First-principles data

* wurtzite BeO (P63mc), (11-20) surface, 13.5 Å film: DFT (PBE) (remark: doubtful: it includes the strain energy of another functional's geometry) specific surface energy 1.77 J m⁻²
* Ga4AsSb3 (R3m), Si substituting for Ga (site 3 of 4), 25% Si: DFT (PBE) DOS near EF (about ±0.4 eV) 0.251 states/eV per atom
* Ti₃MoN₂ (titanium molybdenum nitride) (Imm2), (100) surface plane, slab thickness = 8.2 Å: DFT (PBE) DOS near EF (about ±0.2 eV) 0.739 states/eV per atom
* MgCdS2 (P3m1), (11-20) surface, 8.2 Å film: DFT-LDA E_vac − E_CBM 4.13 eV
* Pt₂S₂SeTe (Pm): DFT (PBE) DOS near EF (about ±0.4 eV) 0.238 states/eV per atom
* yttrium hexaboride (Pm3̄m), neutral C in an interstitial position, calculated in a cell of 28 atoms: r2SCAN meta-GGA DOS near EF (about ±0.4 eV) 0.114 states/eV per atom
* NbTi₃O₈ (niobium titanium oxide) (Cmmm), neutral H in an interstitial position, calculated in a cell of 24 atoms: r2SCAN meta-GGA DOS near EF (about ±0.4 eV) 0.386 states/eV per atom
* RhCo (P-6m2): DFT (PBEsol) (remark: doubtful) DOS near EF (about ±0.2 eV) 1.088 states/eV per atom
* LaMn₂Ge₂ (lanthanum manganese germanide) (I4/mmm), (101) surface plane, slab thickness = 7.5 Å: DFT (PBEsol) total magnetic moment per atom 0.95 μB per atom
* (112̄0)-oriented TiSi₃C₄ surface (P3m1), slab thickness = 6.3 Å: r2SCAN meta-GGA E_vac − E_CBM 3.71 eV
* In₂AlAs₃ (indium aluminum arsenide) (Cc), (010) surface plane, slab thickness = 6.4 Å: DFT (PBEsol) (remark: doubtful: it includes the strain energy of another functional's geometry) specific surface energy 0.72 J m⁻²
* LuZrPt2Au2 (Cm): SevenNet-l3i5 (machine-learned potential) bulk elastic modulus 142 GPa
* NbWTe₄ (niobium tungsten telluride) (P6̄m2), P dopant on a Te site (next to 3 W), 1 out of 16: rev-vdW-DF2 a-axis lattice constant 3.587 Å, lattice parameter c 13.77 Å, ⟨dNN⟩ (dopant site, 3-fold coordination) 2.423 Å, atomic volume change ΔΩ/Ω0 -1.616 %
* Nb₂S₅ (niobium sulfide) (Pmmn), 2D sheet, number of layers: 1: vdW-DF2 computed min. direct gap 0.834 eV
* Fe3Ni2 (R-3m), (0001) surface, 12.3 Å film: DFT (PBE) workfunction 3.80 eV
* CaPbTi₂O₆ (calcium lead titanium oxide) (Pmm2): WC ΔEf -2.81 eV per atom